DFT results

* GaAlPSb in R3m, (11-20) surface, 8.3 Å film: PET-OMat-S (machine-learned potential) specific surface energy 0.50 J m-2
* tetragonal SrCaTi2O6 in I-42m, (1 0 0) surface plane, 5.4 Å thick film: PBE computed band gap 3.27 eV
* Pt3Se4Te2 in P3m1, sheet, 1 layer: PBE+D3(BJ) mean density of states in a window of roughly ±0.2 eV centred on E_F 0.268 states/eV per atom
* full-Heusler Co2MnGa, (1 1 0) surface plane, 8.0 Å thick film: PBEsol mean density of states in a window of roughly ±0.2 eV centred on E_F 1.000 states/eV per atom, spin polarisation near the Fermi level 22.45 %, largest local spin magnetic moment μ_spin 3.015 μ_B
* monoclinic W5Mo2 in C2/m: EAM (force field) incompressibility 293 GPa
* rhombohedral Y2O3 (yttrium(III) oxide) in R-3c, neutral H interstitial (H_{i}), supercell size: 30 atoms: WC computed largest spacing between adjacent energy levels near the Fermi level 2.180 eV, computed energy gap between occupied and unoccupied states 1.205 eV [lab value: undoped Y2O3 (Ia-3): band gap = 5.7 eV]
* In2Al3As2Sb3 in Cm: r²SCAN a 14.28 Å, b 4.330 Å, c-axis length 10.64 Å
* hexagonal ZrBeSi in P6_3/mmc, (11-20) surface plane, 7.4 Å thick film: PBEsol vacuum work function 4.55 eV
* tetragonal lanthanum carbide, (0 0 1) surface plane, 9.8 Å thick film: PET-OMat-S (machine-learned potential) specific surface energy 0.88 J m-2
* monoclinic Mo2WS6 in Cm: PBE+D3(BJ) (remark: doubtful) static k value 12.7
* monoclinic Zn5S3Se2 in Cm, neutral S-on-Se antisite defect (SSe) (site 1 of 2), supercell size: 30 atoms: HSE06@PBE computed largest spacing between adjacent energy levels near the Fermi level 2.399 eV, computed energy gap between occupied and unoccupied states 2.399 eV
* In2PAs in P3m1: PBE a 4.286 Å, c-axis length 14.09 Å
* TiSSe, As substitutional on S (AsS) in a sheet, with 25% arsenic: PBE vacuum work function 5.81 eV
* Cu4AgAl in Pm: PBE mean density of states in a window of roughly ±0.4 eV centred on E_F 0.306 states/eV per atom, ΔH_mix relative to Cu5Al (P2/m) and Ag5Al (P2/m) 42.92 meV/atom
* Fe2CoMn2 in I4mm, neutral Co vacancy, 25-atom cell, from the pure elements: PBEsol defect formation enthalpy ΔH_f 1.99 eV
* tetragonal SiGeC2 in P-4m2: LDA computed band gap 1.45 eV
* rhombohedral NaLi3Ta4O12 in R32: r²SCAN ΔE_f -2.95 eV/atom
* wurtzite MgTe in P63mc, (10-10) surface, 4.0 Å film: HSE06@PBE CBM depth below vacuum 2.72 eV
* Bi2Sb2SeSTe4, neutral Te vacancy (VTe) (site 4 of 4) in a sheet, supercell size: 20 atoms: PBE thickness d from the bottommost to the topmost atom 7.346 Å, average outward movement of the atoms coordinating the defect site -0.076 Å, maximum host-atom displacement 0.204 Å
* trigonal MgZnO2 in P3m1, neutral Zn-on-Mg antisite defect (ZnMg), (0001)-oriented, in-plane biaxial strain of -1.5%, supercell size 36 atoms: HSE06@PBE computed largest spacing between adjacent energy levels near the Fermi level 3.508 eV, computed energy gap between occupied and unoccupied states 3.508 eV [lab value: Mg0.5Zn0.5O (alloy): band gap = 4.5 eV (film, metastable solid solution)]
* BiSbSeTe2, neutral Sb vacancy (VSb) (next to 2 Se and 4 Te) in a sheet, supercell size: 20 atoms: PBE (remark: doubtful: the moment doesn't fit the electron count, so bands are partly filled on this k-mesh) total spin moment per cell 0.558 μ_B, largest local spin magnetic moment μ_spin 0.098 μ_B
* orthorhombic molybdenum hemicarbide, (0 1 0) surface plane, 12.1 Å thick film: SevenNet-l3i5 (machine-learned potential) specific surface energy 3.19 J m-2
* Ga4AlPAs4 in Imm2, (100) surface, 8.0 Å film: PBEsol specific surface energy 0.75 J m-2
* monoclinic H12CrN4Cl2I in C2/m, neutral Cl vacancy (VCl), 40-atom cell, chemical potentials of the pure elements: PBEsol defect formation enthalpy ΔH_f 2.92 eV